Compound; Space group; Functional; Result
AgTeS; P1; r²SCAN+rVV10 shifted to the HSE06 gap; "static index of refraction (electronic only) 3.87; clamped-ion dielectric permittivity ε(∞) 15.0; 589 nm refractive index 4.26; Δn(λ → ∞) 1.019; birefringence at 589 nm 0.779; direct optical absorption onset E_onset at 1 μm⁻¹ 1.04 eV"
RuNiSrP₂; I4̄m2; DFT-r2SCAN; "n(Ni 3d) per atom summed over filled states 8.9; occupied Ni 3d band centre relative to EF -2.76 eV; n(Ru 4d) per atom summed over filled states 7.5; occupied Ru 4d band centre relative to EF -3.51 eV; n(P 3p) per atom summed over filled states 3.9; occupied P 3p band centre relative to EF -4.48 eV"